According to PBEsol, Nb3 Si2 Sn2 Ti1 in P6̄m2, #187 has a longitudinal speed of sound in a polycrystal of 5.447 km/s, a transverse speed of sound in a polycrystal of 2.822 km/s and an elastic Debye temperature of 355.1 K.